At the PBEsol ΔSCF on r2SCAN geometries level, W on Hf's site next to interstitial O in HfZrO4 in Pc (polar orthorhombic phase, Hf and Zr in alternate (001) planes, charge 0, on the O site with 2 Hf at 2.04 to 2.13 Å and 1 Zr at 2.17 Å, atom: W with 7 O at 1.84 to 2.22 Å, part of the defect) (remark: such values missed their lab check, which had only other elements) shows a W 4f core-level shift with respect to W_Hf in the +2 charge state of -0.79 eV.